Calculated properties

amorphous TiSi with one added Ge atom (seeded in the largest open-volume sites and relaxed, site-averaged) was studied in RPBE on r2SCAN geometries (remark: not checked against measurements; a learned potential made the glass), where its dissolution energy relative to bulk Ge equals 0.53 eV.
Within r2SCAN+rVV10//rev-vdW-DF2, the reaction cyclo[C(CH2CH3)(SiH2)CHCHCHCH]* → (EtCp)* + SiH2* on Co/Si-terminated CoSi2(110) (remark: not checked against measurements) is found to have an energy of reaction with all species adsorbed separately of -0.17 eV.
Within HISS, B on Si's site next to interstitial Cr in diamond cubic Si (Fd-3m) (net spin 4 μB at charge +1 and 5 μB at charge 0) (remark: this method missed its lab check) is found to have a trap level Et − Ev (+1/0) of 0.23 eV and a donor ionization energy (+1/0) of 1.19 eV.
Vanadium at the Sn position in rutile tin(IV) oxide (lowest-energy configuration for each charge state) was studied in HSE (remark: not checked against measurements), where its relaxation volume at charge -1, Fermi level at the top of the valence band equals -2.6 Å^3 and its relaxation volume of the defect with charge -1, electron chemical potential at the CBM equals -11.4 Å^3.
Pd at the Si position (Pd_Si) in β-trisilicon tetranitride (P63/m, #176) (net charge -1, electron spin 3/2, roughly Cs local symmetry) was studied in HSE (remark: the ground state is unsure), where its sum of N atomic spin populations equals 1.32 electrons, its sum of Pd atomic spin populations equals 1.55 electrons and its sum of Si atomic spin populations equals 0.13 electrons.
MoOBr* → MoBr* + O* on Si-terminated Mo3Si(110) with 8.9 O nm⁻² preadsorbed (periodic surface cell of 1.35 square nanometres) was studied in harmonic transition-state theory on optB88-vdW//rev-vdW-DF2 (remark: the same calculation in rev-vdW-DF2 missed its lab check on clean surfaces' barriers; the surface itself rearranges; the layer rearranges into a lower form than its reference; the layer has a lower arrangement that the search missed; the layer rearranges into a higher form than its reference, and a lower one may exist), where its log10 of the backward rate constant in site⁻¹ s⁻¹ at 300 °C and unit coverages equals 3.9.
Ge–Ge bond scission in Ge(GeH3)2(OH)-GeH3 (Ge cluster model) by aqueous HF2⁻ in the presence of NH4⁺ (3 extra explicit H2O, [preassociated etchant] = 1 M, associative alternative to the lowest-energy path found) was studied in ωB97M-V/SMD//B3LYP-D4 (remark: this method missed its lab check; rough, as a constrained structure stands in for a saddle; ωB97M-V's barriers for Ge and SiGe are far above those from measured etch rates), where its activation free energy at 25 °C (largest rise from the reactants or any earlier minimum) equals 134.1 kJ mol⁻¹.
a free-standing HfO2 slab (parent phase: polar orthorhombic Pca21, orientation: (010), cation layers: 6) (polar axis [001], NH3-covered surfaces (2 NH3/26 Å² each)) was studied in r2SCAN+rVV10 (remark: not checked against measurements; the bare film is only metastable), where its reaction energy per NH3 taken up by the bare film (negative if exothermic) equals -1.492 eV.
An O atom (bonded to 2 In and 2 Ga; 3.82 Å from the defect) at an O vacancy holding one H (charge -1; as H on metal; the missing O was bonded to 3 In and 1 Ga; nearest metals Ga at 1.8 Å, In at 2.2 Å, In at 2.4 Å, In at 2.7 Å and Ga at 2.8 Å) in amorphous In-Ga oxide (In:Ga = 1:2) was studied in r²SCAN (remark: not checked against measurements; a learned potential made the glass; metals trap two of the electrons, and in HSE06 such forms are almost never as stable as charge +1; includes a lasting rearrangement of the glass; without the cell's charged background, about 0.2 eV higher per unit of positive charge; with the core hole its sign may differ), where its O 1s binding energy shift in the initial-state approximation, relative to the O mean in the pristine film equals 0.55 eV and its initial-state O 1s core-level shift (CLS) from the same atom's binding energy in the pristine structure equals 0.08 eV.
a BaTiO3-based perovskite alloy with 4 La on the Ba sublattice and 4 Al on the Ti sublattice per 8 formula units (one SQS supercell, zero stress, Cc symmetry, apc ≤ bpc ≤ cpc) was studied in PBEsol on r2SCAN+rVV10 geometries (remark: this method missed its lab check), where its aa component of the electronic dielectric tensor equals 5.54, its high-frequency dielectric constant along b equals 5.54 and its cc component of the high-frequency dielectric tensor ε∞ equals 5.55.
The reaction S (adatom) + Si (top layer) → S (top layer) + Si (adatom) (an adatom's exchange into the top layer) on clean (2×1)-reconstructed Si0.5Ge0.5(001) under −2.0% epitaxial strain, matched to Si (2.36 nm² simulation cell) was studied in rev-vdW-DF2//r2SCAN+rVV10 (remark: not checked against measurements; one random arrangement of the alloy), where its reaction energy equals 0.33 eV.
Within rev-vdW-DF2, atomic Br on Si-terminated TaSi2(10-12) with 15.7 Si per nm² preadsorbed (periodic surface cell of 1.53 square nanometres) (remark: the surface itself rearranges; the layer rearranges into a lower form than its reference; the layer has a lower arrangement that the search missed; the layer is metastable) is found to have a Bader charge on the adsorbate (net) of -0.64 e, an adsorption-induced work function change of 0.09 eV and a highest harmonic wavenumber of the adsorbate of 193 cm^-1.